r2SCAN gives Sc2MgAl [P4/mmm] a maximum ρλ over the transport axes of 19.9 ×10⁻¹⁶ Ω m². r2SCAN predicts that K₄SrU₃O₁₂ [Im3̄m] has an electric field gradient asymmetry η at the uranium nucleus of 0.00. r2SCAN predicts that Ca3IrGa3Ge2 [P-62m] has an ε_2^inter(3 eV) of 12 and an ε_2^inter(5 eV) of 9.0. r2SCAN+U predicts that CmV(PO₄)₂ [C2] has an E_hull of 26 meV/atom, a density ρ of 5.54 g cm⁻³, a total magnetization of 0.00 μB per formula unit and a formation energy with SOC of -2.880 eV/atom. r2SCAN gives PdPt₅Cu₄ [P4/mmm] a free-carrier plasma energy without interband screening of 6.48 eV, a lowest of the three principal unscreened plasma energies of 5.53 eV, a plasmonic quality factor −ε_1/ε_2 at 633 nm of 0.76, a solar energy absorption of an opaque layer of 28 %, a visible light transmittance of a 10 nm film of 25 % and a spectral width of the indefinite-permittivity range of 0.00 eV. r2SCAN gives Y4IrPd2 [R-3m] a reflectance at 450 nm of 42 %, a reflectance at 550 nm of 46 %, a reflectance at 633 nm of 52 % and a reflectance at 650 nm of 53 %. HSE06 gives Li₂YbGeO₂S₂ [C2] a calculated minimum vertical gap between the valence and conduction bands of 2.36 eV, a calculated fundamental gap including spin–orbit effects of 1.72 eV and a calculated smallest same-k valence-to-conduction gap with SOC of 1.76 eV. r2SCAN+rVV10 predicts that Rb4CeAc3S8 [R-3m] has an E_hull of 5 meV/atom, a crystal binding energy relative to isolated atoms of 4.90 eV/atom, a density ρ of 4.64 g cm⁻³ and a formation energy with SOC of -2.163 eV/atom. r2SCAN gives BaErCuS3 [Cmcm] a modulus of elasticity in shear of 33.5 GPa, a Young's modulus of elasticity of 84.9 GPa, a Poisson's ratio ν of 0.27, a density ρ of 5.65 g cm⁻³, a bulk modulus (K) of 60.3 GPa and a universal anisotropy of 1.0. r2SCAN predicts that Zr5Si2Se2 [Cmce] has a free-carrier plasma energy without interband screening of 1.60 eV, a lowest of the three principal unscreened plasma energies of 1.43 eV, a lowest volume plasmon energy E_p of 18.62 eV, a plasmonic quality factor −ε_1/ε_2 at 633 nm of 0.01, a solar energy absorption of an opaque layer of 45 % and a visible light transmittance of a 10 nm film of 29 %. r2SCAN predicts that Ti₂MoZn [Fm3̄m] has an ε_2^inter(0.5 eV) of 33, an ε_2^inter(0.75 eV) of 24, an ε_2^inter(1 eV) of 40, an ε_2^inter(1.25 eV) of 59, an ε_2^inter(1.5 eV) of 46 and an ε_2^inter(2 eV) of 20. r2SCAN predicts that Y₂Pd₂In [P4/mbm] has an ε_2^inter(0.5 eV) of 81, an ε_2^inter(0.75 eV) of 63, an ε_2^inter(1 eV) of 33, an ε_2^inter(1.25 eV) of 22, an ε_2^inter(1.5 eV) of 15 and an ε_2^inter(2 eV) of 14.